Simulation summary

Compound	Space group	System	Theory	Substitutional energy [eV]
triclinic SrMoN<sub>3</sub>	P1, #1	arsenic replacing nitrogen (site 4 of 6), 1/18 substitution	DFT (r2SCAN)	2.48